DFT results

Calculations on C_As–Vac_As in AsGa (charge -1, spin 1/2, about C1 symmetry, nucleus: As with 4 Ga at 2.44 to 2.51 Å, 2.48 Å from the atom with the most spin) with r2SCAN on HSE06 geometries (remark: this charge is never the stable one; the isotropic part lacks core polarization; in a test radical the isotropic part was over 25% off the all-electron value) yield a Fermi contact hyperfine constant of ⁷⁵As of 123 MHz and a ⁷⁵As dipolar hyperfine coupling A_dip (A∥ = A_iso + 2A_dip) of 18.2 MHz.